formula, space group, functional, remark, magnetic moment [μB/atom]
hexagonal As3 Sc6 Zr1, P6_3mc, r²SCAN, -, 0.0
tetragonal F6 Mg1 Pa1, I4/m, r²SCAN, the magnetic order is undecided, 0.1
trigonal Ge3 Se1 Te2, P3m1, PBE, -, 0.0
rhombohedral Cs2 F6 Hg1 Zn1, R-3m, r²SCAN+rVV10, -, 0.0
RbSnBr3, Pnma, r²SCAN, -, 0.0
tetragonal Ga1 Mn6 Rh1, P4/mmm, r²SCAN, -, 1.0
tetragonal Be1 F4 Mg1, I4_1/amd, HSE06, -, 0.0
tetragonal O4 Rb3 Rh1, I4/mmm, r²SCAN, -, 0.5